First-principles data

trigonal Pt2Se3S (P-3m1, No. 164) | LDA (remark: doubtful: it includes the strain energy of another functional's geometry) | mixing energy relative to PtS2 and PtSe2 in the P-3m1 structure: 5.539 meV atom⁻¹